First-principles data

| compound | system | method | remark | nearest-neighbour N–Cu spacing (minimum) [angstrom] | QTAIM (Bader) atomic charge of the N solute [e] | dilation normal to the GB plane relative to the clean GB [angstrom] |
|---|---|---|---|---|---|---|
| N segregated at the fcc Cu Σ5 (210)[001] symmetric tilt GB | interstitial segregant, 3.5 atoms/nm² of boundary | r2SCAN | the solute changed the boundary's structure | 1.94 | -1.24 | 0.20 |